Computed values

r²SCAN predicts that GaEr [Cmcm] has a free-carrier plasma energy without interband screening of 3.40 eV, a lowest principal unscreened plasma frequency of 2.78 eV, a position of the lowest plasmon resonance of 13.83 eV, a solar absorptance αs (opaque) of 50 %, a light transmittance τv of a 10 nm layer of 33 % and a width of the hyperbolic region of 0.00 eV.
r²SCAN gives Mn7GaN2 [P4/mmm] a free-carrier plasma energy without interband screening of 2.75 eV, a lowest principal unscreened plasma frequency of 2.03 eV, a solar absorptance αs (opaque) of 51 %, a light transmittance τv of a 10 nm layer of 30 % and a mean ε2 over 800–2500 nm (interband only, no Drude term) of 25.
r²SCAN predicts that BiNbHf2 [P4/mmm] has a free-carrier plasma energy without interband screening of 4.28 eV, a lowest principal unscreened plasma frequency of 3.78 eV, a position of the lowest plasmon resonance of 12.89 eV, a solar absorptance αs (opaque) of 46 %, a light transmittance τv of a 10 nm layer of 23 % and a width of the hyperbolic region of 0.00 eV.
r²SCAN gives ZnAg3Y2 [Pmm2] a free-carrier plasma energy without interband screening of 4.52 eV, a lowest principal unscreened plasma frequency of 4.03 eV, a position of the lowest plasmon resonance of 11.54 eV, a Q_LSP (−ε′/ε″) at 633 nm of 1.2, a solar absorptance αs (opaque) of 29 % and a light transmittance τv of a 10 nm layer of 42 %.
r²SCAN gives Zr4Ag3Au [P4mm] a free-carrier plasma energy without interband screening of 4.06 eV, a lowest principal unscreened plasma frequency of 3.85 eV, a position of the lowest plasmon resonance of 12.72 eV, a solar absorptance αs (opaque) of 44 %, a light transmittance τv of a 10 nm layer of 17 % and a width of the hyperbolic region of 0.00 eV.
r²SCAN predicts that Ga2ZnPt [Cmcm] has a free-carrier plasma energy without interband screening of 5.48 eV, a lowest principal unscreened plasma frequency of 4.75 eV, a position of the lowest plasmon resonance of 15.06 eV, a solar absorptance αs (opaque) of 37 %, a light transmittance τv of a 10 nm layer of 20 % and a width of the hyperbolic region of 0.00 eV.
r²SCAN predicts that Sn2Pd21P6 [Fm-3m] has a free-carrier plasma energy without interband screening of 1.62 eV, a position of the lowest plasmon resonance of 16.61 eV, a Q_LSP (−ε′/ε″) at 633 nm of 0.24, a solar absorptance αs (opaque) of 40 %, a light transmittance τv of a 10 nm layer of 28 % and a mean ε2 over 800–2500 nm (interband only, no Drude term) of 57.
r²SCAN predicts that Ta5VMo6 [Immm] has a free-carrier plasma energy without interband screening of 7.50 eV, a lowest principal unscreened plasma frequency of 7.08 eV, a position of the lowest plasmon resonance of 14.96 eV, a Q_LSP (−ε′/ε″) at 633 nm of 0.12, a solar absorptance αs (opaque) of 33 % and a light transmittance τv of a 10 nm layer of 22 %.
r2SCAN+rVV10 gives LaSrBa2Se4 [P2/m] a free-carrier plasma energy without interband screening of 2.99 eV, a lowest principal unscreened plasma frequency of 2.82 eV, a position of the lowest plasmon resonance of 1.25 eV, an interband absorption onset energy of 0.69 eV, a transparency window width above the plasmon energy of 0.15 eV and a solar absorptance αs (opaque) of 74 %.
r²SCAN gives Y4B3C4 [P-1] a free-carrier plasma energy without interband screening of 3.17 eV, a lowest principal unscreened plasma frequency of 1.94 eV, a position of the lowest plasmon resonance of 16.98 eV, a solar absorptance αs (opaque) of 62 %, a light transmittance τv of a 10 nm layer of 43 % and a width of the hyperbolic region of 0.31 eV.
r²SCAN gives InAu4Y [Cmmm] a free-carrier plasma energy without interband screening of 5.01 eV, a lowest principal unscreened plasma frequency of 4.73 eV, a position of the lowest plasmon resonance of 11.44 eV, a Q_LSP (−ε′/ε″) at 633 nm of 0.32, a solar absorptance αs (opaque) of 36 % and a light transmittance τv of a 10 nm layer of 23 %.
r²SCAN predicts that SnInRh3S2 [R-3m] has a free-carrier plasma energy without interband screening of 1.45 eV, a lowest principal unscreened plasma frequency of 1.28 eV, a position of the lowest plasmon resonance of 14.28 eV, a Q_LSP (−ε′/ε″) at 633 nm of 0.09, a solar absorptance αs (opaque) of 49 % and a light transmittance τv of a 10 nm layer of 33 %.